crystal & symmetry & system & method & result \\
\hline
NaLaNb$_{2}$O$_{7}$ & I$\bar{4}$m2, no. 119 & - & DFT-r2SCAN & bulk modulus B 88 GPa \\
RbGe3As3 & Pnma & (001) surface & DFT-r2SCAN & surface energy γ 0.27 J m-2 \\
BaThSb$_{2}$ & R$\bar{3}$m, no. 166 & - & DFT-r2SCAN & ΔH$_{f}$ -1.28 eV/atom \\
L21 Ru$_{2}$FeSn & - & - & PBEsol+DMFT at 600 K with a fixed double counting, paramagnetic & paramagnetic DMFT band gap 0.0 eV; largest instantaneous local magnetic moment along one axis from DMFT 2.99 μ_B; largest persistent on-site moment along one axis in the paramagnetic DMFT solution 2.83 μ_B \\